Within r²SCAN+rVV10, Sn on S's site in free-standing monolayer 2H-MoS2 (remark: not checked against measurements) is found to have a formation energy when neutral (from α-Sn and α-S) of 2.99 eV.

an adatom of S on free-standing monolayer 2H-MoSe2 was studied in rev-vdW-DF2 (remark: not checked against measurements), where its formation energy of the neutral defect relative to α-S equals 1.28 eV.

carbon atom replacing sulfur in a free-standing 1T-HfS2 monolayer was studied in rev-vdW-DF2 (remark: the same atoms are lower as another defect; not checked against measurements), where its formation energy when neutral (from graphite and α-S) equals 5.00 eV.

Within HSE, (O_Se–V_Se) pair, both in one Se plane, in free-standing trigonal-prismatic (2H) monolayer WSe2 (remark: not checked against measurements) is found to have an E_f(q = 0), O2 gas and solid Se references of 1.54 eV.

an interstitial atom of Se sitting inside the free-standing InSe monolayer was studied in HSE (remark: not checked against measurements), where its uncharged defect formation energy with solid selenium as the reservoir equals 0.07 eV, its E_f (q = 0, In-rich) equals 1.36 eV and its E_f (q = 0, Se-rich) equals 0.07 eV.

O2-substituted 1T-ZrSe2 single layer, O2 on the Se sublattice, free-standing was studied in HSE (remark: depends on the cell's size; the same atoms are lower as another defect; a lower bound, as the guest's own compounds aren't counted; not checked against measurements), where its E^f(q = 0) at the Zr-rich limit, O chemical potential set by gaseous O2 equals -6.39 eV and its E^f(q = 0) at the Se-rich limit, O chemical potential set by gaseous O2 equals -4.04 eV.

Within r²SCAN+rVV10, Al adatom on a freestanding 2H-WS2 monolayer (remark: depends on the cell's size; not checked against measurements) is found to have an uncharged-defect formation energy (μ_Al from bulk fcc Al) of 2.56 eV.

Within HSE, oxygen atom replacing selenium in a free-standing 1T-SnSe2 monolayer (remark: not checked against measurements) is found to have an E_f(q = 0), O2 gas and solid Se references of -1.09 eV.